DFT results

compound & symmetry & case & theory & remark & result \\
\hline
gallium nitride GaN & - & defect pair of interstitial Ga and a Cd dopant on a Ga site, charge +1, spin 1/2, about Cs symmetry, nucleus: N with 3 Ga at 1.90 to 1.92 Å and 1 Cd at 2.21 Å, 2.73 Å from the atom with the most spin, mean of 2 alike & PBEsol on HSE06 geometries & this charge is never the stable one & isotropic part of the nitrogen-14 hyperfine tensor 34.7 MHz; ¹⁴N anisotropic hyperfine constant b (A∥ = a + 2b) 4.44 MHz; C_Q(¹⁴N) -0.64 MHz; spin-up minus spin-down electron count in the atom's Voronoi cell 0.096 electrons \\
(101)-oriented alpha-cristobalite SiO2 with 4.9 Q3 Si-OH surface sites per nm² & - & band of the Si-O stretch of O bonded to Hf and Si (mixed with the Hf-O stretch of O bonded to Hf and Si; one mode per cell) at the reacting site after the step O-H* + HfI4 → O-HfI3* + HI, A_cell = 1.6 nm² & PBEsol & such values missed their lab check in r2SCAN+rVV10; the product may have lower forms & harm. freq. 997 1/cm \\
missing N atom near the interface of an Al2SiO5 film on GaN(0001) & - & in GaN, 0.8 Å from interface 2 (GaN (000-1), N face, against Al2SiO5), 3 Ga + 1 Si neighbours & r2SCAN & one site in one model; one charge is only metastable; the same calculation in HSE06 missed its lab check & ε(-1/-2) − E_VBM, GaN 3.49 eV \\
free-standing (100) slab of polar orthorhombic (Pca21) Hf0.5Zr0.5O2 with 6 cation layers & - & polar axis c, Hf and Zr in alternate planes, 1×2 cell, bare, doped with 1 N for O and 1 F for O per 51 Å² cell, dopants in the middle layers & r²SCAN+rVV10 & not checked against measurements; the doped film is only metastable & solution energy of N taking up HF and NH3 and giving off H2O 1.975 eV per N \\
freestanding HfO2 membrane with (011) faces and 8 cation layers, derived from the centrosymmetric Pbcn polymorph & - & reference cell for hkl: 4.9 × 5.7 × 5.2 Å, adsorbate loading per face: 3 H2O per 38 Å² & one-shot HSE06 on r²SCAN+rVV10 orbitals and geometries & not checked against measurements; sensitive to the arrangement of H & ionisation potential shift relative to the clean slab (measured from the bulk valence band maximum, averaged over the two faces) -1.31 eV \\
gaseous Rh(iPr-amd)(C2H4)⁻ & - & doublet, anion of: (N,N'-diisopropylacetamidinato)(ethylene)rhodium & ωB97X-D3(BJ) & - & ZPE correction 8.049 eV \\
hydroxylated β-Ga2O3(010) (5.8 terminal and 5.8 bridging OH/nm²) after adsorption of 5.8 HF/nm² & - & reaction HF(g) → HF(surface, split or whole), A = 1.37 nm² per surface cell & rev-vdW-DF2//r²SCAN+rVV10 & not checked against measurements; the starting surface has a lower form & mean energy change of the reaction on going from zero to this coverage -1.12 eV; mean reaction energy between 4.4 nm⁻² and this coverage -1.02 eV \\
a single Cr adatom at a B step (with a triangular microfacet) of Ir(111) & - & - & r²SCAN+rVV10 & - & E(step foot) − E(terrace) -0.738 eV \\
tetragonal (P42/nmc) ZrO2 with Nd on 6.25% of the cation sites and compensating vacancies on 1.56% of the O sites & - & clamped to the polar phase's (111) plane at -2% biaxial strain, in its own lowest orientation, one quasi-random Zr30Nd2O63 cell & r2SCAN & the same calculation in r2SCAN+rVV10 missed its lab check; the tetragonal cell is distorted, and is tetragonal only on average & ε_r^S (static, mean) 46.2; clamped static out-of-plane κ for a fourfold axis about 55° to the film normal 66.1; minimum principal value of the static relative permittivity tensor at fixed strain 23.0; intermediate principal static dielectric constant at constant strain 33.0; maximum principal static dielectric constant, strain-clamped 82.7 \\
bixbyite In2O3 & Ia-3 & Er dopant on an In site, In(C2) site, q = +2 & HSE06 & - & smallest eigenvalue of the on-site force-constant matrix of Er 16.3 eV/Å²; on-site force constant of Er along the intermediate principal axis 21.4 eV/Å²; on-site IFC of Er (stiffest axis) 26.3 eV/Å² \\
amorphous Ga-Zn mixed oxide with a molar Ga-to-Zn ratio of 2:1 & - & O atom (bonded to 2 Ga and 1 Zn; 3.08 Å from the defect) at an O vacancy (charge +2; the missing O was bonded to 2 Ga and 1 Zn; nearest metals Ga at 2.3 Å, Ga at 2.5 Å, Ga at 2.6 Å, Zn at 3.1 Å and Ga at 3.4 Å) & HSE06 on r²SCAN geometries & such values missed their lab check; a learned potential made the glass & ¹⁷O QCC (C_Q) -6.26 MHz \\
Si2H6(ad) → SiH3SiH2(ad) + H(ad) on NiSi(111) (Ni/Si-terminated) with dmap precoverage 1.9 nm⁻² & - & 1.54 nm² cell, dmap: 1-dimethylamino-2-propoxide & r²SCAN+rVV10//rev-vdW-DF2 & not checked against measurements; an adsorbed state may be short-lived; the layer rearranges into a lower form than its reference; the layer has a lower arrangement that the search missed & ΔE_r (each adsorbed species calculated separately) -1.15 eV \\
Ge(100)-(2×1) with OH-Ge-Ge-H dimers, all oriented the same way along the row & - & reaction O-H* + AlMe3 → O-AlMe2* + CH4 (first ligand exchange), lateral cell area of 1.28 nm² & ωB97M-V//r²SCAN+rVV10 & r2SCAN+rVV10 missed its lab check on barriers & E_a from the adsorbed state 1.02 eV; E_TS relative to separated reactants -0.51 eV; barrier for the back reaction of the adsorbed products 2.16 eV \\
cubic cobalt silicide CoSi2 & Fm-3m & suspended (110)-oriented film, 1.13 nm in thickness,, 6 atomic layers thick, top surface covered by an ordered chlorine overlayer at 5 atoms nm⁻², T = 300 K, current ∥ [001] & RPBE on rescaled r²SCAN geometries & not checked against measurements & ballistic electrical conductance per unit width with a rigid -0.2 eV shift of the Fermi level 5.25 G₀/nm; ballistic electrical conductance per unit width with a rigid -0.1 eV shift of the Fermi level 5.21 G₀/nm; ballistic electrical conductance per unit width with a rigid +0.1 eV shift of the Fermi level 4.85 G₀/nm; ballistic electrical conductance per unit width with a rigid +0.2 eV shift of the Fermi level 5.38 G₀/nm \\
c-BN & - & defect pair of a Si dopant on a B site and an O dopant on a N site, charge +1, spin 1/2, about Cs symmetry, nucleus: B with 4 N at 1.56 to 1.58 Å, 2.44 Å from the atom with the most spin & r²SCAN on HSE06 geometries & this charge is never the stable one & boron-11 quadrupole coupling constant (QCC) 0.24 MHz; spin-up minus spin-down electron count in the atom's Voronoi cell 0.005 electrons \\
HF-mediated cleavage, with HCl, of the Si–N bond in the SiO_xN_y cluster Si(OSiH3)3–NHSiH3 in aqueous solution & - & 3 more waters included explicitly, 1 mol dm⁻³ etchant with its components already associated, proceeds associatively & LC-ωPBE-D3(BJ)/SMD//B3LYP-D4 & this method missed its lab check; ωB97M-V's Si-N barriers are far below those from measured etch rates & Gibbs energy of activation at 25 °C taken as the largest increase from the reactants or any preceding minimum 36.8 kJ/mol; decadic logarithm of the Eyring–Polanyi rate per bond in s⁻¹ at 25 °C with the pre-formed etchant complex at 1 mol dm⁻³ 6.4 \\
rutile SnO2 & P42/mnm & Ca dopant on a Sn site, M_tot = 2 μ_B at q = +2, M_tot = 3 μ_B at q = +1, metastable state at q = +2 & HISS & may be a broken-symmetry spin state; the spin is unsure; the carrier's state changes on the way, so the curve is extrapolated; such barriers missed their lab check, and real ones can be far lower & Marcus activation energy for electron capture by the defect in charge state +2 0.79 eV \\
fivefold site on the (01-12) surface of CrF3 & - & reaction Cr* + 3 F* + Sn(acac)2(g) → Cr vacancy + CrF2(acac)(g) + SnF(acac)(g) at a top Cr atom (originally bonded to 5 F), A = 1.27 nm² per surface cell & RPBE//r²SCAN+rVV10 & r2SCAN+rVV10 missed its lab check on which materials etch; includes a rearrangement of the surface & ΔE_overall per atom removed 2.27 eV \\
AlCl3 on EtCp-precovered (3.0 nm⁻²) Al/Ni-terminated NiAl(110) & - & lateral cell area: 1.64 nm² & optB88-vdW//rev-vdW-DF2 & the same calculation in rev-vdW-DF2 missed its lab check on clean surfaces; the clean surface's cell may differ in width; it binds differently on the clean surface & shift in adsorption energy vs. the clean surface (positive if weaker) 0.26 eV \\
monoclinic ZrO2 & - & defect pair of a La dopant on a Zr site and an Al dopant on a Zr site, charge -1, spin 1/2, about C1 symmetry, nucleus: Al with 6 O at 1.86 to 2.16 Å, part of the defect, 1.88 Å from the atom with the most spin & r²SCAN on HSE06 geometries & this charge is never the stable one; the isotropic part lacks core polarization & a_iso(²⁷Al) -12.6 MHz; ²⁷Al dipolar hyperfine coupling b (A_∥ = a_iso + 2b) 0.77 MHz \\
an extra Mo atom in amorphous La2Si2O7 & - & charge +4, Fermi level at mid-gap, mean over cells' lowest sites & PBEsol on r²SCAN geometries & not checked against measurements; a learned potential made the glass & heat of solution relative to bulk Mo 0.65 eV; solution energy (atomic Mo reference) -6.46 eV \\
Zn2SnO4 (P4122) doped to 3.1×10²¹ cm⁻³ with W on the Zn sublattice (12.5% of sites) & - & ordered neutral dopants, site CN = 6 (O neighbors), undoped-host lattice (r2SCAN), site sym. 2, w/o SOC & TASK on r²SCAN geometries & not checked against measurements; the valence band edge is ill-defined & computed majority-spin in-gap impurity band centroid above the valence band edge 2.38 eV; computed energy of the in-gap impurity band bottom in the majority-spin channel with respect to the valence band edge 2.13 eV; computed highest energy of the dopant-induced gap band in the majority spin channel with respect to the VBM 2.56 eV; electron filling of the in-gap majority-spin dopant band 100 %; degree of localisation on W of the majority-spin impurity band in the gap 78 %; degree of localisation of the majority-spin in-gap impurity band on the atoms neighbouring W 11 % \\
Li_i in amorphous TeO2 & - & defect charge +1, ensemble average over cells & HSE06 on r²SCAN geometries & not checked against measurements; a learned potential made the glass & E_m for migration 10 Å away from the lowest-energy site 0.99 eV \\
orthorhombic titanium silicide TiSi2 & Fddd & I bound to the Si vacancy, iodine with 5 Ti and 9 Si in its coordination shell & r2SCAN & - & ħω_min of the three I normal modes (frozen host) 21 meV; ħω_2 of I in the frozen host (ω_1 ≤ ω_2 ≤ ω_3) 21 meV; vibrational quantum hν of I in a rigid host (stiffest of three modes) 24 meV \\
orthorhombic rhodium silicide RhSi & Pnma & one excess P atom, in a Si site, the original Si pushed off it & PBEsol & not checked against measurements; a lower pair with a displaced host atom isn't counted; may not be converged with the cell's size; may depend on the cell's size; probably only metastable against splitting into two defects & E_f − E_f,min for P sites, Rh-rich limit bounded by zero native defect formation energy 4.68 eV; E_f − E_f,min for P sites, Si-rich limit bounded by zero native defect formation energy 1.67 eV; formation energy above that of the most favorable P site, for chemical potentials at the middle of their allowed range 3.18 eV \\
Al(CH3CH(CH2)CH3)2(Me-amd) adsorbate on the (Al,Sc)-terminated Al3Sc(111) slab & - & Me-amd: N,N'-dimethylacetamidinate & r²SCAN+rVV10//rev-vdW-DF2 & the same calculation in rev-vdW-DF2 missed its lab check on binding energies & ΔG of adsorption at 200 °C and a pressure of 10 Pa, harmonic adsorbate model 0.06 eV \\
clean h-La2O3(0001) surface & - & surface O atom (bonded to La, and to C of the adsorbate; 1.8 Å above the adsorbate-free surface's top heavy atom) beside intact adsorbed Mo(CO)6, adsorption density 0.83 nm⁻² & r²SCAN ΔSCF on r²SCAN+rVV10 geometries & its lab check passed, but had no case like this; the substrate's O line converged slowly; a bond of the surface opens & ΔBE_initial(O 1s) vs. substrate peak 1.25 eV \\
•Ga≡As3 defect near the HfO2/GaAs(110) interface & - & 1.0 Å into the GaAs from interface 1, the upper (110) face of GaAs against HfO2, total charge 0, reaction: Ga-H → bare Ga + H in a nearby bond & RPBE + transition-state theory with a kT/h prefactor & one path at one site in one model; the bonds that change differ from those named; not checked against measurements & log10 of the ZPE-corrected forward rate constant in s⁻¹ at 125 °C -6.4; log10 of the ZPE-corrected forward rate constant in s⁻¹ at 400 °C 1.7; log10 of the ZPE-corrected reverse rate constant in s⁻¹ at 125 °C 5.8; log10 of the ZPE-corrected reverse rate constant in s⁻¹ at 400 °C 8.9 \\
amorphous Ga-Zn mixed oxide with a molar Ga-to-Zn ratio of 1:2 & - & Ga atom (bonded to 4 O; 2.89 Å from the defect) at interstitial H (charge -1; as a hydroxyl; nearest metals Zn at 2.2 Å, Zn at 2.4 Å, Zn at 2.4 Å, Zn at 2.4 Å and Zn at 2.7 Å) & LAK on r²SCAN geometries & such values missed their lab check; a learned potential made the glass; metals trap two of the electrons, and in HSE06 such forms are almost never as stable as charge +1; includes a lasting rearrangement of the glass & ⁷¹Ga quadrupole coupling C_Q (eQV_zz/h) 15.6 MHz \\
amorphous In-Ga mixed oxide with a molar In-to-Ga ratio of 1:1 & - & Ga atom (bonded to 4 O; 2.50 Å from the defect) at interstitial H (charge +1; as a hydroxyl; nearest metals Ga at 2.5 Å, In at 2.7 Å, In at 2.7 Å, Ga at 2.8 Å and In at 3.1 Å) & LAK on r²SCAN geometries & such values missed their lab check; a learned potential made the glass & ⁷¹Ga quadrupole coupling C_Q (eQV_zz/h) -19.8 MHz \\
alpha-Al2O3 & R-3c & Co in an interstitial position, defects with charge +1 and 2 unpaired electrons, no phonon scattering by free carriers, mean over crystal directions & HSE06 (partly with r²SCAN force constants) + T-matrix and Boltzmann transport & the same calculation in r2SCAN missed its lab check on dopants that give free carriers; the defect's scattering is probably a little low; leaves out scattering by the defect's spin or reorientation & defect density required to reduce the lattice thermal conductivity by 10% at 300 K 3.2e+19 per cm³; defect density required to reduce the lattice thermal conductivity by 50% at 300 K 5.5e+20 per cm³ \\
a single Cu adatom on Au(111) under 3% of biaxial tension & - & - & PBEsol & not checked against measurements & adatom migration barrier for hopping in the most favorable direction 0.122 eV; E_exch, barrier for swapping with a top-layer atom 0.589 eV \\